Computed values

When ZnS (P6$_3$/mmc, No. 194) is calculated with GGA-PBEsol, the energy relative to the P63mc (form 1) structure is 293.7 meV/atom.